Compound  Space group  Case  Theory  Remark  Result
Rb2CoS2  Ibam  substitutional phosphorus on the sulfur site, 5% P  PBEsol  not the ground state  lattice constant a 6.928 Å; lattice constant b 13.01 Å; lattice constant c 5.922 Å; mean distance from the doped site to its 2 nearest neighbours 2.116 Å; change in volume per atom 0.092 %
RhAuSn2  P-3m1  Fe substituting for Rh, 1 in 9  r2SCAN  -  lattice constant a 4.170 Å; lattice constant c 5.490 Å; mean distance from the doped site to its 8 nearest neighbours 2.703 Å; change in volume per atom 0.048 %
L12 TiPt3  -  substitutional lead on the platinum site, 1 in 24  r2SCAN  -  lattice constant a 3.945 Å; mean distance from the doped site to its 12 nearest neighbours 2.867 Å; change in volume per atom 1.886 %
CaWO4  I41/a  substitutional manganese on the calcium site, 12.5% Mn  HSE06  -  lattice constant a 5.242 Å; lattice constant c 11.31 Å; mean distance from the doped site to its 8 nearest neighbours 2.392 Å; change in volume per atom -1.532 %
Mn2PdN  C2/m  C substituting for N, 1 in 8  PBEsol  -  lattice constant a 4.848 Å; lattice constant b 2.803 Å; lattice constant c 6.673 Å; mean distance from the doped site to its 6 nearest neighbours 1.955 Å; change in volume per atom -0.074 %
RbLaTl2Br6  R3  substitutional selenium on the bromine site (2-fold site), 8.33% Se  HSE06  -  lattice constant a 8.190 Å; lattice constant c 21.96 Å; mean distance from the doped site to its nearest neighbour 2.817 Å; change in volume per atom -1.911 %
Cu2AlBS4  I-4  Zn substituting for Al, 1 in 4  r2SCAN  -  lattice constant a 5.126 Å; lattice constant c 9.867 Å; mean distance from the doped site to its 4 nearest neighbours 2.301 Å; change in volume per atom 0.334 %
WMo  -  film with its surfaces parallel to the (111) planes, about 7 Å thick  PBEsol  -  lattice constant a 4.445 Å; mean distance to the nearest neighbour 2.569 Å; height between the outermost atoms 5.839 Å